Compound	Symmetry	Method	Remark	Energy relative to zinc blende [meV/atom]
ZnSe	P4/nmm	r2SCAN meta-GGA	doubtful: it includes the strain energy of another functional's geometry	199.2
GaP	R-3m	PET-OMat-S (machine-learned potential)	-	131.9